With PBE+D3, we obtain for Ba2CuTe3 (P-6) a density of states at the Fermi level of 1.358 states/eV per atom.

Calculations on BaMnPbSb (Imm2) with DFT (PBE) yield a density of states at the Fermi level of 0.668 states/eV per atom, a spin polarisation near the Fermi level of 0.78 % and a largest spin moment on one atom of 3.792 μB.

With DFT (PBE), we obtain for SiTi (Fm-3m) (-1% biaxial strain in the (001) plane) a density of states at the Fermi level of 0.275 states/eV per atom, a mean Fermi velocity of 3.157 10⁵ m/s, an energy relative to the unstrained cell of 3.706 meV/atom and a mean in-plane stress, positive in tension of -3.043 GPa.

With DFT (PBE), we obtain for Hf3Zr2N5 (C2/m) (-0.8% uniaxial strain along [001]) a density of states at the Fermi level of 0.310 states/eV per atom, an energy relative to the unstrained cell of 1.016 meV/atom and a uniaxial stress, positive in tension of -3.544 GPa.

Calculations on MoSiC2 (P63mc) (at 6 GPa) with DFT (r2SCAN) yield a density of states at the Fermi level of 0.299 states/eV per atom.

With vdW-DF-C09, we obtain for Mg3ScAg4 (Im-3m) a density of states at the Fermi level of 0.620 states/eV per atom.

With SCAN, we obtain for Fe4Se3Te (Pmm2) a density of states at the Fermi level of 0.618 states/eV per atom, a spin polarisation near the Fermi level of -28.43 % and a largest spin moment on one atom of 2.498 μB.

Calculations on Ta2NbN3 (P-62m) (at 2 GPa) with DFT (r2SCAN) yield a density of states at the Fermi level of 0.102 states/eV per atom.

With DFT (PBE), we obtain for CuMn7C2 (P4/mmm) (remark: doubtful) a density of states at the Fermi level of 0.672 states/eV per atom, a spin polarisation near the Fermi level of 55.26 % and a largest spin moment on one atom of 3.072 μB.

Calculations on Pb2HfRuO6 (P4mm) with RPBE yield a density of states at the Fermi level of 0.310 states/eV per atom and a largest spin moment on one atom of 1.170 μB.

Calculations on GaAlNSb (P3m1) with r²SCAN+rVV10 yield a density of states at the Fermi level of 0.332 states/eV per atom.

With WC, we obtain for Tl2HgBiF6 (Fm-3m) a density of states at the Fermi level of 0.273 states/eV per atom.

Calculations on AuSbS2 (C2/m) (at 2 GPa) with DFT (PBE) yield a density of states at the Fermi level of 0.229 states/eV per atom.

With DFT (PBEsol), we obtain for GdCu5 (P6/mmm) (-1% biaxial strain in the (0001) plane) a density of states at the Fermi level of 0.580 states/eV per atom, a spin polarisation near the Fermi level of 7.12 % and a mean in-plane stress, positive in tension of -1.877 GPa.

With DFT (PBE), we obtain for Y3CeO4 (Amm2) (at 15 GPa) (remark: doubtful) a density of states at the Fermi level of 0.819 states/eV per atom and a largest spin moment on one atom of 0.362 μB.

With BLYP, we obtain for PbRu2HfO6 (P4/mmm) a density of states at the Fermi level of 0.615 states/eV per atom.

Calculations on Ti2AgCu (P4mm) with DFT (PBEsol) yield a density of states at the Fermi level of 0.615 states/eV per atom and a mean Fermi velocity of 3.778 10⁵ m/s.

Calculations on Cu7Zn (P2/m) (-0.8% biaxial strain in the (001) plane) with PW91 yield a density of states at the Fermi level of 0.290 states/eV per atom.

With DFT (PBE), we obtain for TaVO4 (Cmmm) a density of states at the Fermi level of 0.475 states/eV per atom, a spin polarisation near the Fermi level of 95.91 % and a largest spin moment on one atom of 1.755 μB.

With DFT (r2SCAN), we obtain for cubic calcium ruthenium trioxide a density of states at the Fermi level of 0.217 states/eV per atom, a spin polarisation near the Fermi level of -68.55 %, a shear modulus (Hill average) of 87.12 GPa, a Young's modulus (Hill average) of 227.3 GPa, an elastic constant C11 of 409.5 GPa and an elastic constant C12 of 85.91 GPa.

With LAK, we obtain for CdIn (Pm-3m) a density of states at the Fermi level of 0.433 states/eV per atom and a mean Fermi velocity of 14.69 10⁵ m/s.

With TPSS, we obtain for simple cubic antimony a density of states at the Fermi level of 0.478 states/eV per atom, a mean Fermi velocity of 16.22 10⁵ m/s, a shear modulus (Hill average) of 22.02 GPa, a Young's modulus (Hill average) of 58.73 GPa, an elastic constant C11 of 146.2 GPa and an elastic constant C12 of 15.05 GPa. As measured, Sb (R-3m) has a shear modulus of 21 GPa (polycrystal). As measured, Sb (rhombohedral, R-3m) has a Young's modulus of 78 GPa.

With DFT (r2SCAN), we obtain for AuHgGe8 (C222) (remark: doubtful) a density of states at the Fermi level of 0.323 states/eV per atom.

With DFT (PBEsol), we obtain for Co4FePt3 (I4/mmm) (+3% biaxial strain in the (001) plane) a density of states at the Fermi level of 1.138 states/eV per atom, a spin polarisation near the Fermi level of -68.93 %, a largest spin moment on one atom of 2.916 μB and a mean in-plane stress, positive in tension of 7.668 GPa.

Calculations on FeCoNi (I4mm) with DFT (PBEsol) yield a density of states at the Fermi level of 1.258 states/eV per atom, a mean Fermi velocity of 2.440 10⁵ m/s, a spin polarisation near the Fermi level of -71.69 % and a largest spin moment on one atom of 2.573 μB.

Calculations on rock-salt TaC (Fm-3m) with DFT (PBEsol) yield a density of states at the Fermi level of 0.315 states/eV per atom and a mean Fermi velocity of 9.829 10⁵ m/s.

With PBE+D3(BJ), we obtain for TlInNP (R3m) (at 1.5 GPa) a density of states at the Fermi level of 0.191 states/eV per atom.

With DFT (PBEsol), we obtain for ZrTiSi4 (Amm2) (+0.5% uniaxial strain along [010]) a density of states at the Fermi level of 0.200 states/eV per atom, an energy relative to the unstrained cell of 0.252 meV/atom and a uniaxial stress, positive in tension of 1.064 GPa.

Calculations on Si7C (P3m1) (+0.8% uniaxial strain along [11-20]) with DFT (r2SCAN) yield a density of states at the Fermi level of 0.055 states/eV per atom.

With DFT (r2SCAN), we obtain for Zr4In2BO (P-3m1) (on the lattice of Ti4In2BO) a density of states at the Fermi level of 0.466 states/eV per atom.

With DFT (PBEsol), we obtain for Cu3Au-type PdCu3 (remark: doubtful) a density of states at the Fermi level of 0.404 states/eV per atom and a mean Fermi velocity of 6.750 10⁵ m/s.

With r²SCAN+rVV10, we obtain for CdGeS2 (I4/mcm) a density of states at the Fermi level of 0.356 states/eV per atom.